DFT results

1. the reaction Ru(EtCp)(dmpd)* → Ru(cyclo[C(CH2CH3)CCHCHCH])(dmpd)* + H* on Ru(10-15) precovered with 5.9 CO per nm², 1.69 nm² cell, dmpd: 2,4-dimethylpentadienyl: rev-vdW-DF2 (remark: this method missed its lab check on clean surfaces' barriers; the barrier may be too high, as the path starts above the reactants' lowest state; any barrier to entering the layer is left out) energy of the transition state relative to the gas-phase reactant -2.19 eV
2. reaction MoHCp(CO)3* → MoH(CO)3* + (Cp)* on Mo(110) precovered with 11.4 O per nm², surface cell area 1.75 nm²: RPBE//rev-vdW-DF2 (remark: the layer has a lower arrangement that the search missed; the barrier may be far too high, as the path may not begin at the reactant's lowest pose; the layer rearranges into a higher form than its reference, and a lower one may exist; DFT didn't follow the whole path) energy of the transition state relative to the gas-phase reactant 4.26 eV
3. CH$_3$CH$_2$OH* → CH$_2$CH$_2$OH* + H* step on an Ir(111) slab with 2.5 Me-amd per nm² already adsorbed, 1.61 nm² cell, Me-amd: N,N'-dimethylacetamidinate: rev-vdW-DF2 (remark: this method missed its lab check on clean surfaces' barriers; any barrier to entering the layer is left out) energy of the transition state relative to the gas-phase reactant 0.24 eV
4. the reaction CH3CH(CH3)OH* → CH3CH(CH3)O* + H* on Rh(111) precovered with 1.9 (EtCp) per nm², 1.57 nm² cell: r2SCAN+rVV10//rev-vdW-DF2 (remark: the same calculation in rev-vdW-DF2 missed its lab check on clean surfaces' barriers; any barrier to entering the layer is left out; the slab's lower magnetic state isn't used) energy of the transition state relative to the gas-phase reactant -0.15 eV